Computed values

According to PBE, the (101) surface of LaMn2Si2 [I4/mmm] (11.3 Å film) has a ⟨d$_{NN}$⟩ of 2.500 angstrom, a slab thickness d between the centres of the outermost atoms of 10.18 angstrom and a minimum distance between any two atoms of 2.321 angstrom.